Calculated properties

According to transition-state theory on ωB97M-V//r²SCAN+rVV10, the reaction O-H* + RuO4 → O-RuO3(OH)* at a full inhibitor layer of methanesulfonic acid (bound by MeSO3H + OH* → CH3SO3* + H2O; 3.4 per nm²), less one molecule per cell, on amorphous SiO2 with 4.1×10¹⁴ OH/cm² (in-plane cell area 1.45 nm², pressure of the gas 10 Pa) (remark: not checked against measurements; its electronic state is in doubt; one patch of a glass that a learned potential made; the product can fall back, so it assumes a further step that takes 1 s; the slab has a lower form; with estimated vibrations) has a log10 of the net rate per site in s⁻¹, ignoring competing reactions (150 °C) of -21.5, a log10 of the net rate per site in s⁻¹, ignoring competing reactions (250 °C) of -19.8 and a log10 of the net rate per site in s⁻¹, ignoring competing reactions (350 °C) of -18.5.
According to transition-state theory on ωB97M-V//r²SCAN+rVV10, the reaction Hf(NMe2)4 → HfC8H24N4(H)* (in which the surface's O-H bond parts, with what it took from the surface in brackets; Hf(NMe2)4 = tetrakis(dimethylamido)hafnium) at a full inhibitor layer of butylamine (bound by BuNH2 + OH* → C4H10N* + H2O; 4.2 per nm²) on amorphous HfO2 with 6.7×10¹⁴ OH/cm² (in-plane cell area 1.19 nm², pressure of the gas 10 Pa) (remark: not checked against measurements; a product has no bond to the surface, and might desorb; an unconfirmed saddle; one patch of a glass that a learned potential made; the product can fall back, so it assumes a further step that takes 1 s; with estimated vibrations) has a log10 of the net rate per site in s⁻¹, ignoring competing reactions (150 °C) of -23.1, a log10 of the net rate per site in s⁻¹, ignoring competing reactions (250 °C) of -22.7 and a log10 of the net rate per site in s⁻¹, ignoring competing reactions (350 °C) of -22.4.
According to transition-state theory on optB88-vdW//r²SCAN+rVV10, the reaction Ru(EtCp)2 → C14H17Ru* + H* (by C-H scission, on the surface's metal atoms; Ru(EtCp)2 = bis(ethylcyclopentadienyl)ruthenium) at a full inhibitor layer of CF3COOH (bound by CF3COOH → C2O2F3* + ½ H2; 5.6 per nm²) on clean TiN(100) (in-plane cell area 1.78 nm², pressure of the gas 10 Pa) (remark: not checked against measurements; from a constrained structure, not a true saddle; the final products' energy is unknown; with estimated vibrations) has a log10 of the net rate per site in s⁻¹, ignoring competing reactions (150 °C) of -39.3, a log10 of the net rate per site in s⁻¹, ignoring competing reactions (250 °C) of -32.0 and a log10 of the net rate per site in s⁻¹, ignoring competing reactions (350 °C) of -27.0.
At the transition-state theory on optB88-vdW//r²SCAN+rVV10 level, the reaction O-H* + MoO2Br2 → O-MoO2Br* + HBr at a full inhibitor layer of acetic acid (bound by AcOH + OH* → C2H3O2* + H2O; 5.4 per nm²) on amorphous Al2O3 with 7.2×10¹⁴ OH/cm² (in-plane cell area 1.11 nm², pressure of the gas 10 Pa) (remark: not checked against measurements; one patch of a glass that a learned potential made; the reference layer relaxed to a lower form; the slab has a lower form; with estimated vibrations) shows a log10 of the net rate per site in s⁻¹, ignoring competing reactions (250 °C) of -8.1, a log10 of the net rate per site in s⁻¹, ignoring competing reactions (400 °C) of -6.4 and a log10 of the net rate per site in s⁻¹, ignoring competing reactions (550 °C) of -5.3.
According to transition-state theory on optB88-vdW//r²SCAN+rVV10, the reaction [C6H4N3]* + Hf(NMe2)4 → NMe2* + [C6H4N3]Hf(NMe2)3 (Hf(NMe2)4 = tetrakis(dimethylamido)hafnium) at a full inhibitor layer of benzotriazole (bound by benzotriazole + NH2* → C6H4N3* + NH3; 3.4 per nm²) on a-Si3N4 surface bearing 4.3 NH2 groups and 4.3 NH groups per nm² (in-plane cell area 1.16 nm², pressure of the gas 10 Pa) (remark: not checked against measurements; from a constrained structure, not a true saddle; its edge-sharing tetrahedra may be unusually reactive; one patch of a glass that a learned potential made; the final products' energy is unknown; the slab has a lower form; with estimated vibrations) has a log10 of the net rate per site in s⁻¹, ignoring competing reactions (150 °C) of -34.2, a log10 of the net rate per site in s⁻¹, ignoring competing reactions (250 °C) of -29.0 and a log10 of the net rate per site in s⁻¹, ignoring competing reactions (350 °C) of -25.4.
According to transition-state theory on optB88-vdW//r²SCAN+rVV10, the reaction HfCl4 → HfCl3* + Cl* at a full inhibitor layer of diethyl disulfide (bound by Et2S2 → 2 C2H5S*; 2.5 per nm²), less one molecule per cell, on bare Ru(0001) (1.57 nm² cell, gas at 10 Pa) (remark: not checked against measurements; from a constrained structure, not a true saddle; the inhibitors move aside, over an unknown barrier; the product can fall back, so it assumes a further step that takes 1 s; with estimated vibrations) has a log10 of the net rate per site in s⁻¹, ignoring competing reactions (150 °C) of -0.3, a log10 of the net rate per site in s⁻¹, ignoring competing reactions (250 °C) of -0.1 and a log10 of the net rate per site in s⁻¹, ignoring competing reactions (350 °C) of 0.0.
At the transition-state theory on rev-vdW-DF2//r²SCAN+rVV10 level, the reaction [C6H13S]* + HfCp(NMe2)3 → NMe2* + [C6H13S]Hf(C5H5)(NMe2)2 (HfCp(NMe2)3 = (cyclopentadienyl)tris(dimethylamido)hafnium) at a full inhibitor layer of hexanethiol (bound by HexSH → C6H13S* + ½ H2; 6.1 per nm²) on clean tungsten (110) surface (in-plane cell area 1.48 nm², pressure of the gas 10 Pa) (remark: not checked against measurements; from a constrained structure, not a true saddle; the final products' energy is unknown; with estimated vibrations) shows a log10 of the net rate per site in s⁻¹, ignoring competing reactions (150 °C) of -176.6, a log10 of the net rate per site in s⁻¹, ignoring competing reactions (250 °C) of -144.2 and a log10 of the net rate per site in s⁻¹, ignoring competing reactions (350 °C) of -122.2.
According to transition-state theory on rev-vdW-DF2//r²SCAN+rVV10, the reaction Mo(NtBu)2(NMe2)2 → Mo(NtBu)(NMe2)2* + NtBu* (Mo(NtBu)2(NMe2)2 = bis(tert-butylimido)bis(dimethylamido)molybdenum) at a full inhibitor layer of trimethoxy(propyl)silane (bound by Si(nPr)(OMe)3 → SiC5H13O2* + CH2O* + ½ H2; 2.0 per nm²), less one molecule per cell, on clean molybdenum (110) surface (in-plane cell area 1.54 nm², pressure of the gas 10 Pa) (remark: not checked against measurements; a structure isn't fully relaxed; from a constrained structure, not a true saddle; the final products' energy is unknown; the inhibitors move aside, over an unknown barrier; the top may be a constrained point on the way into the layer; with estimated vibrations) has a log10 of the net rate per site in s⁻¹, ignoring competing reactions (150 °C) of -43.7, a log10 of the net rate per site in s⁻¹, ignoring competing reactions (250 °C) of -36.5 and a log10 of the net rate per site in s⁻¹, ignoring competing reactions (350 °C) of -31.6.
At the transition-state theory on rev-vdW-DF2//r²SCAN+rVV10 level, the reaction O-H* + Ru(tmm)(CO)3 → O-Ru(CO)3(tmm·H)* (Ru(tmm)(CO)3 = tricarbonyl(trimethylenemethane)ruthenium) at a full inhibitor layer of acetic acid (bound by AcOH + OH* → C2H3O2* + H2O; 4.1 per nm²), less one molecule per cell, on amorphous TiO2 with 4.1×10¹⁴ OH/cm² (in-plane cell area 1.46 nm², pressure of the gas 10 Pa) (remark: not checked against measurements; one patch of a glass that a learned potential made; the product can fall back, so it assumes a further step that takes 1 s; with estimated vibrations) shows a log10 of the net rate per site in s⁻¹, ignoring competing reactions (150 °C) of -5.9, a log10 of the net rate per site in s⁻¹, ignoring competing reactions (250 °C) of -6.8 and a log10 of the net rate per site in s⁻¹, ignoring competing reactions (350 °C) of -7.9.
According to transition-state theory on optB88-vdW//r²SCAN+rVV10, the reaction [C4H9S]* + MoCl5 → Cl* + [C4H9S]MoCl4 at a full inhibitor layer of butanethiol (bound by BuSH + OH* → C4H9S* + H2O; 3.0 per nm²), less one molecule per cell, on hydroxylated monoclinic ZrO2(-111), with 4.5 bridging OH per nm² (1.33 nm² cell, gas at 10 Pa) (remark: not checked against measurements; in the adsorbed product the ligand only bridges to the surface; no saddle was found; the products lie above the transition state; with estimated vibrations) has a log10 of the net rate per site in s⁻¹, ignoring competing reactions (250 °C) of 0.2, a log10 of the net rate per site in s⁻¹, ignoring competing reactions (400 °C) of 4.0 and a log10 of the net rate per site in s⁻¹, ignoring competing reactions (550 °C) of 4.0.
According to transition-state theory on optB88-vdW//r²SCAN+rVV10, the reaction [C4H9S]* + Ru(EtCp)2 → EtCp* + [C4H9S]Ru(EtCp) (Ru(EtCp)2 = bis(ethylcyclopentadienyl)ruthenium) at a full inhibitor layer of butanethiol (bound by BuSH + OH* → C4H9S* + H2O; 5.7 per nm²) on OH-terminated wz-CoO(0001), 5.7 bridge-bonded OH per nm², a model for cobalt's native oxide (in-plane cell area 1.40 nm², pressure of the gas 10 Pa) (remark: not checked against measurements; a structure isn't fully relaxed; from a constrained structure, not a true saddle; the final products' energy is unknown; this method nearly closes the oxide's gap; with estimated vibrations) has a log10 of the net rate per site in s⁻¹, ignoring competing reactions (150 °C) of -110.3, a log10 of the net rate per site in s⁻¹, ignoring competing reactions (250 °C) of -89.4 and a log10 of the net rate per site in s⁻¹, ignoring competing reactions (350 °C) of -75.3.